Simulation summary

1T-VS2 (P-3m1) was studied in r2SCAN+rVV10, where its enthalpy of formation equals -1.04 eV atom⁻¹.